Calculated properties

Task: estimate the r2SCAN result for Ca2Pd2TeSeO12 in C2.
Answer: energy of mixing from CaPdSeO6 and CaPdTeO6 in the P312 structure 2.187 meV/atom